Calculated properties

Compound  Symmetry  Theory  Share of the density of states projected onto magnetic ions at the poorer edge of that gap [%]
orthorhombic KNaMnO<sub>2</sub>  Cccm, no. 66  PBEsol+DMFT at 600 K  0.0